HfSeIBr in Pnma by r2SCAN+rVV10 -> atomic volume 31.8 Å^3/atom
BaCrS₃ in P6₃/mmc by r2SCAN -> theoretical energy band gap 0.00 eV
KGaO₂ in Ima2 by DD-r2SCANH with spin-orbit coupling -> minimum direct energy gap less the fundamental gap with the dielectric-dependent hybrid DD-r²SCANH 0.00 eV
ZnZrNb₂O₈ in P2 by HSE06 -> theoretical energy band gap 4.85 eV